Computed values

Formula; Space group; System; Functional; Result; observed
B2 RuSi; -; -; r²SCAN; "density 8.67 g/cm^3; ΔE vs. competing phases 10 meV per atom; atomisation energy per atom 6.13 eV/atom; electronic DOS g(EF) 0.12 per eV per atom"; density = 8.5 g/cm³ (β, B2)
V₅Ge; Cmmm, No. 65; -; LDA; computed VBM–CBM gap 0.00 eV; -
ErRh₃Ge₇; R3̄c, No. 167; -; r²SCAN; "density 8.92 g/cm^3; ΔE vs. competing phases 22 meV per atom; electronic DOS g(EF) 0.18 per eV per atom"; -
SrCu₄P₃; P4/mmm, No. 123; (102)-oriented surface; RPBE; RPBE adsorption energy of CO -0.48 eV; -